Simulation summary

[HSE06] β-Ga₂O₃, oxygen self-interstitial, net magnetization 0 μB (q = 0), 1 μB (q = -1), metastable geometry for q = 0 (remark: one charge is never the lowest (negative U); one vibration describes it poorly; the host also self-traps holes; such values missed their lab check): luminescence band width at 0 K for capture of a hole by the defect with charge -1 = 0.47 eV
[HSE06] corundum (Al₂O₃), tungsten at the aluminum position, net magnetization 1 μB (q = +2), 2 μB (q = +1) (remark: a lower state was found; such values missed their lab check): emission linewidth at 0 K for electron capture by the +2 charge state = 0.76 eV, luminescence band width at 0 K for capture of a hole by the defect with charge +1 = 0.71 eV
[DD-r2SCAN] zinc-blende GaAs, gallium on the arsenic site, net magnetization 1 μB (q = -1), 0 μB (q = -2) (remark: such values missed their lab check): emission linewidth at 0 K for electron capture by the -1 charge state = 0.16 eV, luminescence band width at 0 K for capture of a hole by the defect with charge -2 = 0.12 eV
[HISS] diamond cubic Si in Fd3̄m, substitutional boron impurity paired with a substitutional gold impurity, net magnetization 1 μB (q = +1), 2 μB (q = 0) (remark: the spin is unsure; such values missed their lab check): emission linewidth at 0 K for electron capture by the +1 charge state = 0.11 eV, luminescence band width at 0 K for capture of a hole by the defect with charge 0 = 0.11 eV
[HSE06] zinc-blende SiGe, oxygen interstitial paired with a hydrogen interstitial, alloy with ordered site occupancy, spin-only moment 0 μ_B at charge state +1, 1 μ_B at charge state 0, higher-energy metastable configuration at charge state 0 (remark: one charge is never the lowest (negative U); one charge would lose its carrier to a band; depends on the cell's size; such values missed their lab check): luminescence band width at 0 K for capture of a hole by the defect with charge 0 = 0.06 eV
[HISS] tetragonal GeO₂, molybdenum at the germanium position, net magnetization 0 μB (q = +2), 1 μB (q = +1) (remark: such values missed their lab check): emission linewidth at 0 K for electron capture by the +2 charge state = 0.60 eV
[HSE06] anatase (TiO₂), cobalt at the titanium position, net magnetization 1 μB (q = 0), 2 μB (q = -1), metastable geometry for q = -1 (remark: the same atoms are lower as another defect; a lower electronic state was found; such values missed their lab check): emission linewidth at 0 K for electron capture by the 0 charge state = 0.58 eV
[DD-r2SCAN] cubic diamond (C), substitutional silver impurity, net magnetization 3 μB (q = 0), 2 μB (q = -1) (remark: the spin is unsure; such values missed their lab check): emission linewidth at 0 K for electron capture by the 0 charge state = 0.15 eV, luminescence band width at 0 K for capture of a hole by the defect with charge -1 = 0.18 eV
[HISS] monoclinic ZrO₂, lead at the zirconium position, net magnetization 1 μB (q = -1), 0 μB (q = -2) (remark: one charge is never the lowest (negative U); such values missed their lab check): emission linewidth at 0 K for electron capture by the -1 charge state = 0.61 eV
[HISS] InGaZnO₄ in P2/m, oxygen self-interstitial paired with an oxygen self-interstitial, cation-ordered structure, total magnetic moment 1 μB for q = -1 and 0 μB for q = -2 (remark: one charge is never the lowest (negative U); the pair isn't bound at some charges; such values missed their lab check): luminescence band width at 0 K for capture of a hole by the defect with charge -2 = 0.51 eV
[DD-r2SCAN] MgO in Fm-3m, Zn on Mg's site, net spin 1 μB at charge +1 and 0 μB at charge 0 (remark: such values missed their lab check): emission linewidth at 0 K for electron capture by the +1 charge state = 0.66 eV
[HISS] hexagonal La₂O₃, copper at the lanthanum position, net magnetization 2 μB (q = +2), 1 μB (q = +1) (remark: it has rearranged away from the named sites; the same atoms are lower as another defect; such values missed their lab check): emission linewidth at 0 K for electron capture by the +2 charge state = 0.48 eV
[DD-r2SCAN] β-Si₃N₄, titanium at the silicon position paired with carbon at the silicon position, net magnetization 0 μB (q = 0), 1 μB (q = -1), metastable geometry for q = -1 (remark: such values missed their lab check): emission linewidth at 0 K for electron capture by the 0 charge state = 0.60 eV, luminescence band width at 0 K for capture of a hole by the defect with charge -1 = 0.60 eV
[HISS] zinc-blende GaP in F-43m, Ti on Ga's site, net spin 0 μB at charge +1 and 1 μB at charge 0 (remark: such values missed their lab check): emission linewidth at 0 K for electron capture by the +1 charge state = 0.19 eV
[HISS] HfZrO4 in Pc, Si on Hf's site next to a vacancy of O, on the O site with 2 Hf + 2 Zr neighbours at a mean 2.19 Å, net spin 1 μB at charge +1 and 0 μB at charge 0, in a metastable form at charge 0 (remark: one charge is never the lowest (negative U); such values missed their lab check): emission linewidth at 0 K for electron capture by the +1 charge state = 0.48 eV
[HSE06] bixbyite In₂O₃, selenium at the oxygen position, net magnetization 1 μB (q = +3), 0 μB (q = +2), metastable geometry for q = +3 (remark: it has rearranged away from the named sites; one charge is never the lowest (negative U); such values missed their lab check): emission linewidth at 0 K for electron capture by the +3 charge state = 0.47 eV